We ran PBE on trigonal MoReS3Se (P3m1) and found that its magnetization M is 0.05 μB per atom.

We ran PBE on tetragonal Ca2TaSnO6 (P4/mmm) and found that its V/N is 14.2 Å³ per atom.

We ran GLLB-SC on monoclinic BiSbSe3 (C2) and found that its direction-averaged hole mass mh (harmonic mean) is 0.516 m₀.

We ran PBEsol on monoclinic ordered Ca0.5Ba0.5Hf0.5Zr0.5O3 (Pm) (+3% strain along [100], no Poisson relaxation) (remark: doubtful) and found that its direction-averaged hole mass mh (harmonic mean) is 1.995 m₀.

We ran PBE+U on trigonal Co4V2O9 (P-3c1) and found that its magnetization M is 0.00 μB per atom.

We ran PBEsol on orthorhombic Ti5V3Si8 (Cmmm) (uniaxial [001] strain of +2%) and found that its D(E) averaged from about 0.4 eV below to about 0.4 eV above EF is 0.709 states/eV per atom, its strain energy Es is 2.268 meV atom⁻¹ and its uniaxial stress (+ tensile, − compressive) is 2.620 GPa.

When monoclinic Li2Ag3In3 (Cm) is calculated with PBE, the theoretical density is 7.336 g/cc, the mean distance to the closest neighbouring atom is 2.884 angstrom, the ∠(a, c) of the conventional cell is 118.8 deg and the minimum first-shell coordination distance d_min of In is 2.832 angstrom.

When orthorhombic ZrNbTa2Si4 (Pmmm) is calculated with LAK, the D(E) averaged from about 0.2 eV below to about 0.2 eV above EF is 0.403 states/eV per atom.

We ran revPBE on body-centered cubic niobium and found that its D(E) averaged from about 0.2 eV below to about 0.2 eV above EF is 1.567 states/eV per atom and its mean Fermi speed is 5.443 10⁵ m/s.

We ran PBEsol on a nanosheet of W2MoS6 (εxx = +4.8%, other strain components zero, x ∥ shortest lattice vector) and found that its mean distance to the closest neighbouring atom is 2.392 angstrom, its distance between the outermost atomic planes is 3.079 angstrom, its minimum first-shell coordination distance d_min of W is 2.384 angstrom and its longest W–neighbour distance in the first coordination sphere is 2.426 angstrom.

We ran LDA on orthorhombic ordered TiSi0.5Ge0.5 (Pmmm) (uniaxial [001] strain of -2%) and found that its D(E) averaged from about 0.2 eV below to about 0.2 eV above EF is 0.565 states/eV per atom, its strain energy Es is 1.681 meV atom⁻¹ and its uniaxial stress (+ tensile, − compressive) is -1.517 GPa.

We ran LDA on rhombohedral V5CN4 (R-3m) (under 6 GPa) and found that its D(E) averaged from about 0.2 eV below to about 0.2 eV above EF is 0.718 states/eV per atom.

We ran PET-MAD-S 1.6+D3(BJ) (machine-learned potential) on tetragonal hydrogen (H) (I4/mmm) and found that its V/N is 13.7 Å³ per atom.

When rhombohedral Cd3SSe2 (R3) (under biaxial strain of +2% in the (0001) plane) is calculated with r2SCAN, the direction-averaged hole mass mh (harmonic mean) is 0.286 m₀, the strain energy Es is 5.230 meV atom⁻¹ and the average in-plane normal stress (+ tensile, − compressive) is 1.647 GPa.

When trigonal MnFe2 (P-3m1) (-3% biaxial (0001) strain at constant perpendicular cell length) is calculated with r2SCAN, the magnetization M is 1.84 μB per atom.

We ran LDA on hexagonal Ni6TaGeSi (P-6) (keeping the Pt6TaGeSi lattice) and found that its D(E) averaged from about 0.2 eV below to about 0.2 eV above EF is 0.528 states/eV per atom.